## Ti4Ta2In (space group #12)
DFT-r2SCAN results
plasma frequency: 2.75 eV
rms Fermi velocity: 2.36 ×10⁵ m/s
resistivity times mean free path: 16.9 ×10⁻¹⁶ Ω m²
lowest plasma frequency: 1.99 eV
highest plasma frequency: 3.30 eV
resistivity times mean free path along best axis: 12.8 ×10⁻¹⁶ Ω m²

## YZr5Al3 (space group #193)
DFT-r2SCAN results
plasma frequency: 3.08 eV
rms Fermi velocity: 3.26 ×10⁵ m/s
resistivity times mean free path: 18.0 ×10⁻¹⁶ Ω m²
lowest plasma frequency: 2.89 eV
highest plasma frequency: 3.43 eV
resistivity times mean free path along best axis: 14.0 ×10⁻¹⁶ Ω m²

## Pd2ZrTe3 (space group #11)
r²SCAN+rVV10 results
plasma frequency: 2.46 eV
rms Fermi velocity: 3.00 ×10⁵ m/s
resistivity times mean free path: 25.9 ×10⁻¹⁶ Ω m²
lowest plasma frequency: 1.33 eV
highest plasma frequency: 3.38 eV
resistivity times mean free path along best axis: 14.3 ×10⁻¹⁶ Ω m²

## SrYCu2 (space group #38)
DFT-r2SCAN results
plasma frequency: 3.43 eV
rms Fermi velocity: 3.93 ×10⁵ m/s
resistivity times mean free path: 17.8 ×10⁻¹⁶ Ω m²
lowest plasma frequency: 3.21 eV
highest plasma frequency: 3.70 eV
resistivity times mean free path along best axis: 16.3 ×10⁻¹⁶ Ω m²

## ZnAl5S8 (space group #216)
DFT-r2SCAN results
plasma frequency: 3.17 eV
rms Fermi velocity: 6.47 ×10⁵ m/s
resistivity times mean free path: 32.0 ×10⁻¹⁶ Ω m²

## La2CrN3 (space group #71)
DFT-r2SCAN results
plasma frequency: 1.87 eV
rms Fermi velocity: 3.11 ×10⁵ m/s
resistivity times mean free path: 45.1 ×10⁻¹⁶ Ω m²
lowest plasma frequency: 0.52 eV
highest plasma frequency: 3.16 eV
resistivity times mean free path along best axis: 16.1 ×10⁻¹⁶ Ω m²

## BaAu6Sn8 (space group #148)
DFT-r2SCAN results
plasma frequency: 3.54 eV
rms Fermi velocity: 5.56 ×10⁵ m/s
resistivity times mean free path: 23.3 ×10⁻¹⁶ Ω m²
lowest plasma frequency: 3.35 eV
highest plasma frequency: 3.64 eV
resistivity times mean free path along best axis: 23.0 ×10⁻¹⁶ Ω m²

## PaRuP (space group #187)
DFT-r2SCAN results
plasma frequency: 3.05 eV
rms Fermi velocity: 3.70 ×10⁵ m/s
resistivity times mean free path: 20.6 ×10⁻¹⁶ Ω m²
lowest plasma frequency: 2.34 eV
highest plasma frequency: 4.11 eV
resistivity times mean free path along best axis: 12.1 ×10⁻¹⁶ Ω m²

## Pt8Cu2In (space group #12)
DFT-r2SCAN results
plasma frequency: 3.32 eV
rms Fermi velocity: 3.04 ×10⁵ m/s
resistivity times mean free path: 16.4 ×10⁻¹⁶ Ω m²
lowest plasma frequency: 3.16 eV
highest plasma frequency: 3.56 eV
resistivity times mean free path along best axis: 14.8 ×10⁻¹⁶ Ω m²

## Zr4IrCu (space group #123)
DFT-r2SCAN results
plasma frequency: 3.39 eV
rms Fermi velocity: 3.67 ×10⁵ m/s
resistivity times mean free path: 17.1 ×10⁻¹⁶ Ω m²
lowest plasma frequency: 2.45 eV
highest plasma frequency: 3.78 eV
resistivity times mean free path along best axis: 14.2 ×10⁻¹⁶ Ω m²

## ZrFe2BC (space group Cmcm)
DFT-r2SCAN results
plasma frequency: 2.92 eV
rms Fermi velocity: 3.21 ×10⁵ m/s
resistivity times mean free path: 19.8 ×10⁻¹⁶ Ω m²
lowest plasma frequency: 2.08 eV
highest plasma frequency: 3.35 eV
resistivity times mean free path along best axis: 15.6 ×10⁻¹⁶ Ω m²

## C12H16AuS8 (space group #1)
r²SCAN+rVV10 results
plasma frequency: 1.14 eV
rms Fermi velocity: 2.14 ×10⁵ m/s
resistivity times mean free path: 84.2 ×10⁻¹⁶ Ω m²
lowest plasma frequency: 0.61 eV
highest plasma frequency: 1.55 eV
resistivity times mean free path along best axis: 50.9 ×10⁻¹⁶ Ω m²

## HfTa2Ga4 (space group #139)
DFT-r2SCAN results
plasma frequency: 2.80 eV
rms Fermi velocity: 4.89 ×10⁵ m/s
resistivity times mean free path: 32.4 ×10⁻¹⁶ Ω m²
lowest plasma frequency: 2.64 eV
highest plasma frequency: 2.88 eV
resistivity times mean free path along best axis: 30.0 ×10⁻¹⁶ Ω m²

## Ra2AmIrO6 (space group #225)
DFT-r2SCAN results
plasma frequency: 1.21 eV
rms Fermi velocity: 2.08 ×10⁵ m/s
resistivity times mean free path: 74.2 ×10⁻¹⁶ Ω m²
spin polarisation of current: 100 %

## Sr2Pt (space group #12)
r²SCAN+rVV10 results
plasma frequency: 2.53 eV
rms Fermi velocity: 4.40 ×10⁵ m/s
resistivity times mean free path: 36.1 ×10⁻¹⁶ Ω m²
lowest plasma frequency: 2.30 eV
highest plasma frequency: 2.93 eV
resistivity times mean free path along best axis: 28.6 ×10⁻¹⁶ Ω m²

## La2RuIr3Ga4 (space group #115)
DFT-r2SCAN results
plasma frequency: 3.29 eV
rms Fermi velocity: 3.88 ×10⁵ m/s
resistivity times mean free path: 18.6 ×10⁻¹⁶ Ω m²
lowest plasma frequency: 2.58 eV
highest plasma frequency: 3.60 eV
resistivity times mean free path along best axis: 15.6 ×10⁻¹⁶ Ω m²

## Na5Sr3 (space group P4/mmm)
DFT-r2SCAN results
plasma frequency: 3.93 eV
rms Fermi velocity: 5.81 ×10⁵ m/s
resistivity times mean free path: 19.6 ×10⁻¹⁶ Ω m²
lowest plasma frequency: 3.88 eV
highest plasma frequency: 3.96 eV
resistivity times mean free path along best axis: 19.3 ×10⁻¹⁶ Ω m²

## Ni2Pt9Zn (space group #123)
DFT-r2SCAN results
plasma frequency: 4.28 eV
rms Fermi velocity: 3.12 ×10⁵ m/s
resistivity times mean free path: 9.30 ×10⁻¹⁶ Ω m²
lowest plasma frequency: 3.62 eV
highest plasma frequency: 4.58 eV
resistivity times mean free path along best axis: 8.13 ×10⁻¹⁶ Ω m²

## Ba3SnBr2 (space group #71)
r²SCAN+rVV10 results
plasma frequency: 0.76 eV
rms Fermi velocity: 2.64 ×10⁵ m/s
resistivity times mean free path: 237 ×10⁻¹⁶ Ω m²
lowest plasma frequency: 0.58 eV
highest plasma frequency: 0.95 eV
resistivity times mean free path along best axis: 159 ×10⁻¹⁶ Ω m²

## Ti3CrRh2 (space group #123)
DFT-r2SCAN results
plasma frequency: 3.83 eV
rms Fermi velocity: 3.60 ×10⁵ m/s
resistivity times mean free path: 12.8 ×10⁻¹⁶ Ω m²
lowest plasma frequency: 2.69 eV
highest plasma frequency: 4.28 eV
resistivity times mean free path along best axis: 10.4 ×10⁻¹⁶ Ω m²

## ZrTiN (space group #59)
DFT-r2SCAN results
plasma frequency: 3.81 eV
rms Fermi velocity: 3.70 ×10⁵ m/s
resistivity times mean free path: 13.0 ×10⁻¹⁶ Ω m²
lowest plasma frequency: 3.08 eV
highest plasma frequency: 4.57 eV
resistivity times mean free path along best axis: 9.23 ×10⁻¹⁶ Ω m²

## Ba2InSbAs (space group P21/m)
r²SCAN+rVV10 results
plasma frequency: 1.54 eV
rms Fermi velocity: 2.51 ×10⁵ m/s
resistivity times mean free path: 57.3 ×10⁻¹⁶ Ω m²
lowest plasma frequency: 1.09 eV
highest plasma frequency: 1.77 eV
resistivity times mean free path along best axis: 43.1 ×10⁻¹⁶ Ω m²

## LaNiGa (space group #14)
DFT-r2SCAN results
plasma frequency: 2.20 eV
rms Fermi velocity: 2.95 ×10⁵ m/s
resistivity times mean free path: 31.7 ×10⁻¹⁶ Ω m²
lowest plasma frequency: 1.88 eV
highest plasma frequency: 2.68 eV
resistivity times mean free path along best axis: 23.0 ×10⁻¹⁶ Ω m²

## Mo2AlB2 (space group #127)
DFT-r2SCAN results
plasma frequency: 4.49 eV
rms Fermi velocity: 4.31 ×10⁵ m/s
resistivity times mean free path: 11.7 ×10⁻¹⁶ Ω m²
lowest plasma frequency: 3.78 eV
highest plasma frequency: 5.64 eV
resistivity times mean free path along best axis: 8.01 ×10⁻¹⁶ Ω m²